Crystal	Space group	Theory	Remark	E_form [eV atom⁻¹]
Pt5SSe4Te5	P3m1, No. 156	hybrid DFT (HSE06)	doubtful: it includes the strain energy of another functional's geometry	-0.43